Calculated properties

Within r2SCAN, Y7PtS5 [Cmcm] is found to have a formation energy of -1.98 eV/atom.
Within r2SCAN, Zr$_4$V$_3$Mn$_5$ [Amm2] is found to have a formation energy of -0.14 eV/atom.
SrCu$_2$Ga [P6$_3$/mmc] was studied in r2SCAN, where its formation energy equals -0.28 eV/atom.
Within r2SCAN+rVV10, AgH$_4$Te [C2/m] is found to have a formation energy of 0.04 eV/atom.
BaSrZnSe3 [Pnma] was studied in r2SCAN+rVV10, where its formation energy equals -1.85 eV/atom.
Within r2SCAN, Sc$_3$FeIn$_3$Ge$_2$ [P-62m] is found to have a formation energy of -0.46 eV/atom.
ScHfZn$_4$ [F-43m] was studied in r2SCAN, where its formation energy equals -0.31 eV/atom.
LaCu$_2$Sn$_2$ [P2$_1$/m] was studied in r2SCAN, where its formation energy equals -0.50 eV/atom.